* BaGe3TeSe3 (Cm): PBEsol mean distance from Se to its nearest neighbour 2.544 Å, mean distance from Te to its nearest neighbour 2.654 Å
* Tl3AsSeS2 (Cm): r2SCAN mean distance from Se to its nearest neighbour 2.420 Å, mean distance from S to its nearest neighbour 2.248 Å
* Ba4In2TeSe7 (P1): r2SCAN mean distance from Se to its nearest neighbour 2.580 Å
* Sn2Ge2SeS5 (P2_1): r2SCAN+rVV10 mean distance from Se to its nearest neighbour 2.340 Å, mean distance from S to its nearest neighbour 2.220 Å
* La2SeSO2 (Cmc2_1): PBEsol mean distance from Se to its nearest neighbour 2.263 Å
* As2OSe2 (C2/m): HSE06+D3 mean distance from Se to its nearest neighbour 2.399 Å
* Sn2SiSe3S (Cm): HSE06 mean distance from Se to its nearest neighbour 2.272 Å
* Cs2CaZn2Se4 (C2/m): HSE06 mean distance from Se to its nearest neighbour 2.483 Å
* ordered BiSe1.75S0.25 (Cm): HSE06+D3 mean distance from Se to its nearest neighbour 2.500 Å, mean distance from S to its nearest neighbour 2.575 Å